Calculations on Ga2AlBAs4(010) surface (space group Cm) (7.7 Å thick) with r2SCAN+rVV10 yield an ionization potential of 5.31 eV.
With rev-vdW-DF2, we obtain for a 2D sheet of CoSb2O3Br2 (remark: not the ground state) an ionization potential of 5.44 eV.
With r²SCAN, we obtain for the (001) surface of BaTiS4 (space group C2/c) (11.1 Å film) an ionization potential of 5.45 eV.
Calculations on trigonal K2SiH6(11-20) surface (5.3 Å thick) with r2SCAN+D4 yield an ionization potential of 3.65 eV.
Calculations on Y4Ga2O(100) surface (space group I4/mmm) (4.5 Å thick) with r2SCAN+D3(BJ) yield an ionization potential of 2.66 eV.
With HSE06, we obtain for the (100) surface of In4AlPSb4 (space group Imm2) (4.4 Å film) an ionization potential of 5.38 eV.
With LDA, we obtain for alpha-Mg2C3(100) surface (7.9 Å thick) an ionization potential of 4.50 eV.
With TM, we obtain for a (11-20)-oriented film of Ga4AlN2P3 (roughly 7 angstroms thick, using the ordered phase's crystallographic axes) an ionization potential of 5.46 eV.